Calculated properties

Formula	Space group	Case	Theory	Remark	Result
tetragonal tin(101) on a trigonal AgScSe₂(101̄0) substrate	-	-	r2SCAN+rVV10	-	interfacial dipole shift -1.37 eV
cubic lead sulfide (110) grown on orthorhombic indium oxyfluoride (101)	-	-	r2SCAN+rVV10 with HSE06 band edges	this method missed its lab check	conduction-band offset (film minus the substrate) -0.13 eV
BeSnP2	I-42d	interstitial Sn	r2SCAN with HSE06 band edges	further charges may be stable	charge-state transition level (3+/2+) referenced to the VBM 0.42 eV; charge-state transition level (3+/2+) under the CBM 1.22 eV; charge-state transition level (2+/0) referenced to the VBM 0.63 eV; charge-state transition level (2+/0) under the CBM 1.01 eV
1L-MoSi₂N₄/1L-bismuth telluroiodide	-	-	HSE06 with a spin-orbit shift	-	computed band gap of the bottom layer 0.974 eV; computed band gap of the top layer 2.396 eV
orthorhombic Ag₂CdGeS₄	No. 33	-	r²SCAN	-	polaron mass for holes 1.7 m_e
a-Ca₀.₆Sr₀.₄O on a gallium nitride substrate	-	-	r²SCAN	a learned potential made the glass	mass density of the insulator 3.573 g/cm³; ion-clamped dielectric constant of the insulator 3.363
monoclinic BaIn₂As₂	No. 10	-	HSE06+SOC	-	ratio of electrical conductivity to relaxation time at 300 K without doping 2e-06 ×10¹⁸ per Ω m s
6H-silicon carbide	-	boron substitutional on carbon, Wyckoff position 2b at (1/3, 2/3, 0.04)	HSE	-	zero-phonon line for electron capture in charge state 0 2.18 eV; relaxation energy for electron capture in charge state 0 0.48 eV; mean phonon energy of the q → q − 1 electron-capture transition with q = 0 89 meV; PL peak position for radiative electron capture by the 0 charge state 1.70 eV; PL FWHM (300 K, electron capture, initial charge 0) 0.50 eV
arsenene monolayer/tantalum carbide (100) interface	-	-	r2SCAN+rVV10	-	shift of the vacuum level caused by the 2D overlayer 0.339 eV
BiF5	I4/m	holes	HSE06+SOC	The holes are so heavy that they may hop rather than move in bands, which the calculation assumes	S at carrier concentration 1e+18 cm⁻³ and T = 300 K 846 μV/K; S at carrier concentration 1e+19 cm⁻³ and T = 300 K 647 μV/K; S at carrier concentration 1e+20 cm⁻³ and T = 300 K 449 μV/K; S at carrier concentration 1e+21 cm⁻³ and T = 300 K 251 μV/K
tetragonal MnPt₉Sn₂	No. 123	-	r2SCAN+SOC	-	local orbital moment on Mn for spin quantisation along the c axis 0.026 μB; orbital magnetic moment of manganese with spins along the a axis 0.028 μB
trigonal Li₂V₂SeS₃	No. 156	-	r²SCAN	-	average electron effective mass 2.90 m_e